According to rVV10, a two-dimensional (2D) nanosheet of orthorhombic InAlS3 (Cmc2_1) (3 layers) has a calculated minimum direct band gap of 1.768 eV.

According to LDA, a neutral Se vacancy (site 1 of 5) in Zn8SSe7 (P1) (32-atom cell, from the pure elements) (remark: doubtful: it includes the strain energy of another functional's geometry) has a defect formation energy of 3.98 eV.